When the point defect V_Nb× in tetragonal Mg₄NbPd₅ [P4/mmm] (40-atom cell) is calculated with rMS-RPBEl, the average DOS within approximately ±0.4 eV of the Fermi level is 0.390 states/eV per atom.

We ran TASK on triclinic Ru₂RhCo₃Al₆ [P1] (remark: doubtful: a missing or small moment may come from starting with too little spin, or none) and found that its average DOS within approximately ±0.4 eV of the Fermi level is 0.321 states/eV per atom.

When the point defect Nb_Ta in cubic Ta₃Al [Pm3̄n] (1 in 24) is calculated with SCAN+rVV10, the average DOS within approximately ±0.4 eV of the Fermi level is 1.136 states/eV per atom.

We ran GGA-PBEsol on Sc substituting for Ca (17-fold site) in CaSi3 [I4/mmm] (1 in 16) and found that its average DOS within approximately ±0.4 eV of the Fermi level is 0.349 states/eV per atom.

When Si substituting for Ir in L10 VIr [P4/mmm] (1 in 16) is calculated with r2SCAN+rVV10, the average DOS within approximately ±0.4 eV of the Fermi level is 0.918 states/eV per atom.

When a neutral Al vacancy (12-fold site) in In6Al7 [R-3m] (26-atom cell) is calculated with r2SCAN+SOC, the average DOS within approximately ±0.4 eV of the Fermi level is 0.390 states/eV per atom.

We ran BEEF-vdW on triclinic Ca₂MnN₃ [P1̄] and found that its average DOS within approximately ±0.4 eV of the Fermi level is 0.410 states/eV per atom, its spin polarisation in the vicinity of the Fermi level is 37.46 % and its largest atomic spin magnetic moment is 0.673 Bohr magnetons.

We ran r²SCAN on tetragonal Ti₈Co₇Ir [I4/mmm] and found that its average DOS within approximately ±0.4 eV of the Fermi level is 0.653 states/eV per atom, its spin polarisation in the vicinity of the Fermi level is 65.30 %, its largest atomic spin magnetic moment is 1.492 Bohr magnetons and its excess enthalpy over a mechanical mixture of P4/mmm TiIr and P4/mmm TiCo is -18.33 meV atom⁻¹.

When anti-CdI2-type dititanium oxide is calculated with HISS, the average DOS within approximately ±0.4 eV of the Fermi level is 0.230 states/eV per atom.

When substitutional vanadium on the Hf site (site 1 of 4) in trigonal TiHf₄NbC₆ [P3m1] (1 in 16) is calculated with GGA-PBEsol, the average DOS within approximately ±0.4 eV of the Fermi level is 0.224 states/eV per atom.

We ran HISS on a neutral C vacancy (site 2 of 2) in V5Al2C3 [R-3m] (40-atom cell) and found that its average DOS within approximately ±0.4 eV of the Fermi level is 0.376 states/eV per atom.

When Zn substituting for Si (5-fold site) in MgLa2Cu4Si3 [C222] (1 in 9) is calculated with GGA-PBEsol, the average DOS within approximately ±0.4 eV of the Fermi level is 0.485 states/eV per atom.